Simulation summary

Task: estimate the DFT-PBEsol result for orthorhombic ZnYAl4 (Immm).
Answer: speed of sound (longitudinal, polycrystalline) 5.621 km/s, S-wave velocity of the polycrystalline material 3.034 km/s and Debye temperature from elastic constants 381.6 K

Task: estimate the r2SCAN+rVV10 result for orthorhombic Cs3TaTe2Po2 (Fmm2).
Answer: cell volume per atom 48.3 Å³/atom

Task: estimate the DFT-r2SCAN result for hexagonal YNiCu (P-6m2).
Answer: lowest optical phonon frequency at Γ (imaginary shown as negative) 122.4 cm-1

Task: estimate the DFT-PBEsol result for HfTiN2 (P-3m1).
Answer: ΔHf -1.79 eV per atom

Task: estimate the DFT-r2SCAN result for tetragonal Sr2Cr3As2O2 (I-4m2) (at 8 GPa).
Answer: a 3.989 Å, unit-cell edge length c 17.54 Å, mass per unit volume 6.105 g/cc, mean NN distance 2.341 Å, shortest bond length from Cr to its first coordination sphere 1.994 Å and maximum first-shell bond length around chromium 2.498 Å

Task: estimate the r2SCAN+D3(BJ) result for orthorhombic ScCuSi (Cmcm).
Answer: average DOS within approximately ±0.4 eV of the Fermi level 0.422 states/eV per atom

Task: estimate the r2SCAN+rVV10 result for NbSbO5 (P4/n).
Answer: electron band mass 0.56 m_0

Q: What does PET-MAD-S 1.6 (machine-learned potential) give for tetragonal CaY2SnC (P4/mmm)?
A: The C44 is 56.68 GPa, the ν_VRH is 0.166, the speed of sound (longitudinal, polycrystalline) is 5.741 km/s, the S-wave velocity of the polycrystalline material is 3.634 km/s and the Debye temperature from elastic constants is 414.4 K.

Task: estimate the DFT-PBEsol result for rhombohedral SrAg6F8 (R-3) (remark: without LO-TO splitting).
Answer: highest-frequency Γ mode without LO–TO splitting 355 cm-1

Q: What does DFT-HSE06 give for orthorhombic CaMgTi4O8 (Amm2)?
A: The Hill-averaged shear modulus GH is 83.20 GPa, the aggregate Young's modulus Y (VRH) is 219.3 GPa, the frequency of the highest optical mode at Γ in the computed cell is 694.2 cm-1, the ν_VRH is 0.318, the speed of sound (longitudinal, polycrystalline) is 8.367 km/s and the S-wave velocity of the polycrystalline material is 4.323 km/s.

Q: What does DFT-PBEsol give for zinc-blende BeS ((110)-plane biaxial strain: +1%) (remark: without LO-TO splitting)?
A: The highest-frequency Γ mode without LO–TO splitting is 568 cm-1.

Task: estimate the DFT (LDA) result for BiInO3 (Pna21) (+0.5% biaxial strain in the (010) plane).
Answer: calculated electronic band gap 2.87 eV

Task: estimate the DFT (LDA) result for cubic CaYZn2 (Fm-3m).
Answer: cell volume per atom 21.4 Å³/atom

Q: What does DFT-r2SCAN give for tetragonal Ag2Ir5 (I4/mmm)?
A: The calculated electronic band gap is 0.00 eV.

Q: What does AFQMC give for rock-salt BaO (Fm-3m) (at 4 GPa)?
A: The cell volume per atom is 20.2 Å³/atom.

Q: What does PET-OMAD-S (machine-learned potential) give for orthorhombic ordered In0.25Al0.75N (Amm2) (+3% biaxial (001) strain at constant perpendicular cell length)?
A: The elastic strain energy is 24.03 meV/atom and the mean in-plane normal stress in the tension-positive convention is 10.36 GPa.

Q: What does DFT-HSE06 give for B3AlAsSb3 (P3m1)?
A: The K0 is 90 GPa.

Q: What does DFT-PBEsol give for triclinic NaAgCdSiS2Se2 (P1)?
A: The cell volume per atom is 24.0 Å³/atom.

Task: estimate the SOGGA result for orthorhombic In5As3S3 (Pmm2).
Answer: ΔHf -0.28 eV per atom

Q: What does vdW-DF give for cubic LiYAuIn (F-43m) (in the unit cell of LiYAuAl) (remark: doubtful: the gap is so narrow that the bands may be crossed or inverted)?
A: The calculated direct band gap is 1.032 eV.

Task: estimate the DFT-r2SCAN result for hexagonal ZnAu2Al (P63/mmc).
Answer: mass per unit volume 11.81 g/cc, mean NN distance 2.665 Å, a 4.323 Å, unit-cell edge length c 8.445 Å and mean bond length between the Zn site and its 8 nearest neighbours 2.848 Å

Task: estimate the DFT (LDA) result for tetragonal KAgC2 (P4/mmm).
Answer: cell volume per atom 22.0 Å³/atom

Task: estimate the DFT-PBEsol result for Ti3Ru4Al (R-3m).
Answer: average DOS within approximately ±0.2 eV of the Fermi level 0.532 states/eV per atom

Q: What does DFT-HSE06 give for BaNiCu2 (R-3m) (remark: doubtful: it includes the strain energy of another functional's geometry)?
A: The ΔHf is 0.03 eV per atom.